r2SCAN+rVV10 with dielectric-dependent hybrid r2SCAN band edges gives a CdSiAs2(101)/AgGaSe2(101) stack, fit 2 (remark: this method missed its lab check) a valence band offset of CdSiAs2 with respect to AgGaSe2 of 0.86 eV and a conduction band offset of CdSiAs2 with respect to AgGaSe2 of 0.80 eV.
r2SCAN+rVV10 gives ScS(100) on top of InS(100) a shortest distance across the interface of 2.38 Å and an interface dipole barrier of -2.74 eV.
r2SCAN+rVV10 with HSE06 band edges gives RhTe2/single-layer SnO (remark: this method failed a lab check: a barrier's change between two contacts, against spectra) an electron Schottky barrier of 2.205 eV and a hole Schottky barrier of 1.784 eV.
r2SCAN with HSE06 band edges gives a NbB2/Ge(111) stack (remark: this method failed its lab check) an electron Schottky barrier of 0.70 eV and a hole Schottky barrier of -0.04 eV.
r2SCAN+rVV10 predicts that Al3Sc(111) on Ni2B(101) (CuAl2 structure) has an interface distance d_int of 1.62 Å.
r2SCAN+rVV10 gives Ni3Si(100) on top of BaSrTi2O6(110) [perovskite (100)] (remark: this method failed a lab check: work of separation) a work of separation of 2.39 J/m².
r2SCAN+rVV10 gives Cs(111) on top of SrGeTeO6(11-22) (remark: this method failed a lab check: work of separation) a work of separation of 1.60 J/m².
r2SCAN+rVV10 with HSE06 band edges gives a HfS2(0001)/V2MoO8(010) stack a valence band offset of HfS2 with respect to V2MoO8 of 1.10 eV and a conduction band offset of HfS2 with respect to V2MoO8 of 1.00 eV.
r2SCAN with HSE06 band edges gives a VNi2/α-Ga2O3(11-20) stack (remark: this method failed its lab check) an electron Schottky barrier of 0.50 eV and a hole Schottky barrier of 4.13 eV.
r2SCAN+rVV10 gives V3S(110) on top of CuInO2(01-12) (remark: this method failed a lab check: work of separation) a work of separation of 1.57 J/m².
r2SCAN+rVV10 with HSE06 band edges gives Pnma BaCl2(101) on Pmn21 Cu3AsS4(110) a valence band offset of BaCl2 with respect to Cu3AsS4 of -2.60 eV and a conduction band offset of BaCl2 with respect to Cu3AsS4 of 2.68 eV.
r2SCAN+rVV10 with HSE06 band edges gives a ZnCl2(110)/MgAl2C2(0001) stack a valence band offset of ZnCl2 with respect to MgAl2C2 of -3.40 eV and a conduction band offset of ZnCl2 with respect to MgAl2C2 of -0.35 eV.